Computed values

crystal, symmetry, method, result
(210)-oriented beta-KSiH3 surface, Pnma, DFT-r2SCAN, surface energy per unit area 0.2 J/m²
trigonal Mn2ThO6, P-31m, r2SCAN+U, mean atomic volume 12 Å³ per atom